crystal, symmetry, case, functional, remark, result
CaGe2O5, "P-1, No. 2", "Ta_Ca center, 1 out of 4", r2SCAN, -, lattice constant a 5.354 Å; unit-cell parameter b 5.558 Å; c lattice constant 7.181 Å; volume change per atom 2.302 %
FeNi2, "I4/mmm, No. 139", -, LDA, doubtful: it includes the strain energy of another functional's geometry, formation enthalpy -0.02 eV atom⁻¹
In3Al2PAs4, "Imm2, No. 44", -, HSE06, -, calculated minimum vertical band gap 1.351 eV
Ca2Pd2Cu(100), "Immm, No. 71", 8.5-Å-thick slab, rev-vdW-DF2, -, density of states within about 0.2 eV of the Fermi energy 0.344 states/eV per atom
Nb8C3N5, "Amm2, No. 38", "B_C center (site 2 of 3), 1 out of 6", BEEF-vdW, -, density of states within about 0.4 eV of the Fermi energy 0.494 states/eV per atom
MgFeCr3AlO8, "R3m, No. 160", "F_O center (next to 3 Cr and 1 Fe), 1 out of 16", r2SCAN, "not the ground state; doubtful: the run may have ended in a false, metastable or unconverged electronic or spin state", density of states within about 0.4 eV of the Fermi energy 0.248 states/eV per atom; spin polarisation of the electronic states near the Fermi level -63.26 %; largest atomic spin magnetic moment 3.211 μB
Pd9Al2Bi, P4/mmm, "neutral Pd-on-Al antisite, 48-atom cell", r²SCAN+D3(BJ)-ATM+SOC, -, density of states within about 0.4 eV of the Fermi energy 0.627 states/eV per atom
InGa5TeSeS4, "Cm, No. 8", -, rev-vdW-DF2, -, calculated band-gap energy 0.93 eV
Mg3ZnAl(100), "C2/m, No. 12", 10.4-Å-thick slab, r2SCAN, -, electron work function 3.40 eV
Hf2V2C3(001), "C2/m, No. 12", 10.0-Å-thick slab, HISS, -, magnetic moment 0.23 μB per atom
Hf3SnO8, P2, "P substituting for O (site 1 of 4), 1 in 16", SCAN+rVV10, doubtful: it includes the strain energy of another functional's geometry, substitution energy 9.13 eV
MgLa2YO, "P4/mmm, No. 123", "neutral Vac_Mg center, 40-atom simulation cell, with respect to the elemental phases", PET-OMAD-S (machine-learned potential), -, defect formation enthalpy ΔH_f 1.64 eV
MgAu8Al2, "P-1, No. 2", "neutral Mg_Al center, 33-atom simulation cell, with respect to the elemental phases", PBEsol, -, defect formation enthalpy ΔH_f 0.08 eV
Ti5InBi2(101), "I4/mcm, No. 140", 12.0-Å-thick slab, LDA, -, density of states within about 0.2 eV of the Fermi energy 1.301 states/eV per atom
La2TaNbO8, P2, "Zr substituting for La (site 1 of 2), 1 in 4", HSE06, -, calculated widest DOS gap near the Fermi level E_F 3.081 eV; calculated energy gap between occupied and unoccupied states 1.526 eV; net spin magnetic moment per cell 1 μB; largest atomic spin magnetic moment 0.744 μB
CdHg2S3, I-4m2, "neutral Hg vacancy, 30-atom cell, from the pure elements", r²SCAN+D3(BJ), doubtful: it includes the strain energy of another functional's geometry, defect formation enthalpy ΔH_f 3.03 eV
InGaPAs, "Pmm2, No. 25", -, LDA, -, calculated energy gap between occupied and unoccupied states 0.088 eV
Sr2IrAuIn4, Amm2, "neutral In-on-Au antisite, 32-atom cell, from the pure elements", optB88-vdW, doubtful: it includes the strain energy of another functional's geometry, defect formation enthalpy ΔH_f 0.92 eV
AuAg5In2, "Pbam, No. 55", "neutral Vac_Au center, 32-atom simulation cell, with respect to the elemental phases", r2SCAN, -, defect formation enthalpy ΔH_f 0.79 eV
FeCo3Ga2, "P-3m1, No. 164", "Mn_Fe center, 16.7% Mn-doped", HSE06, doubtful: the cell isn't fully relaxed, density of states within about 0.4 eV of the Fermi energy 0.255 states/eV per atom; spin polarisation of the electronic states near the Fermi level -14.43 %; net spin magnetic moment per cell 45.27 μB; largest atomic spin magnetic moment 3.893 μB
LaRu2Ge2(100), "I4/mmm, No. 139", 8.5-Å-thick slab, HSE12s, -, calculated band-gap energy 0.00 eV
Ni4Au3, I4/mmm, "(101) surface, 8.2 Å film", r²SCAN+rVV10, -, electron work function 4.92 eV
BaIn4Ga3, "P4/mmm, No. 123", "neutral Vac_Ga center (8-fold site), 32-atom supercell", PBEsol, -, density of states within about 0.4 eV of the Fermi energy 0.333 states/eV per atom
Ni2AuZn, "P4/mmm, No. 123", -, HISS, doubtful: the cell isn't fully relaxed, bulk modulus 133 GPa
Rh3Cu5, "R-3m, No. 166", "neutral N_i center, in the rhodium-rich limit, using a cell of 32 atoms", r²SCAN+D3(BJ)-ATM, -, defect formation enthalpy ΔH_f 0.56 eV
CaMg2CdTeSe3, Immm, -, PBEsol, -, bulk modulus 58 GPa
SnGe4STe2Se2, "Pm, No. 6", -, PBEsol, -, mean nearest-neighbour (NN) distance of selenium for a coordination number of 3 2.646 Å; mean nearest-neighbour (NN) distance of tellurium for a coordination number of 3 2.841 Å
GeSi3C3Sn(010), "Amm2, No. 38", 10.3-Å-thick slab, PBEsol, -, electron work function 4.87 eV
MgSnZn2O4(010), "Cm, No. 8", 8.4-Å-thick slab, SG4, "doubtful: the cells may differ in a second way, such as a distortion that only some of them made, so their differences needn't come from the stated change", calculated minimum vertical band gap 1.148 eV
rhombohedral yttrium oxychloride, -, "N_O center, 1 out of 8", r²SCAN+D3(BJ)-ATM, -, net spin magnetic moment per cell 1 μB; largest atomic spin magnetic moment 0.679 μB
RaSnF6, R-3, "(11-20) surface, 11.3 Å film", HISS+SOC, -, calculated band-gap energy 8.58 eV
Ti5Pt5Ge2Si3, "Imm2, No. 44", "neutral Vac_Ti center (site 1 of 3), 30-atom simulation cell, with respect to the elemental phases", OFR2, doubtful: it includes the strain energy of another functional's geometry, defect formation enthalpy ΔH_f 4.61 eV